- single Cu adatom on the Al(111) surface whose outermost layer is one-quarter Zn: transition-state theory on RPBE with r2SCAN+rVV10's prefactor (remark: not checked against measurements; the added element's arrangement is assumed; the prefactor is assumed, and may be tenfold off) rate per path of the adatom exchange mechanism with a surface-layer atom at 25 °C 2.5e+09 s⁻¹, rate per path of the adatom exchange mechanism with a surface-layer atom at 100 °C 1e+10 s⁻¹, rate per path of the adatom exchange mechanism with a surface-layer atom at 250 °C 5.3e+10 s⁻¹, rate per path of the adatom exchange mechanism with a surface-layer atom at 400 °C 1.3e+11 s⁻¹